Simulation summary

* wurtzite Al0.86Sc0.14N(0001) capacitor with short-circuited Pt(111) electrodes, 8 cation planes thick, ordered alloy with zigzag chains of the rarer cation, fcc Pt strained to fit the film, abrupt single-domain model, at the interface that the polarization points away from: r2SCAN+rVV10 (remark: not checked against measurements) areal density of contacts from the film's Al to the electrode's Pt 9.9 per nm², shortest length of contacts from the film's Al to the electrode's Pt 2.81 Å, mean length of contacts from the film's Al to the electrode's Pt 2.84 Å